Calculated properties

Within rev-vdW-DF2, an adlayer of Me-amd on Al/Cu-terminated θ-CuAl2(101) (1.88 nm² cell, Me-amd: N,N'-dimethylacetamidinate) (remark: the surface itself rearranges; may be far too high, as forms that rebuild the surface were set aside) is found to have a work function of the adsorbate-covered surface at 4.8 per nm² of 2.27 eV and a Bader net charge per adsorbed species (mean) at 4.8/nm² of -0.90 e.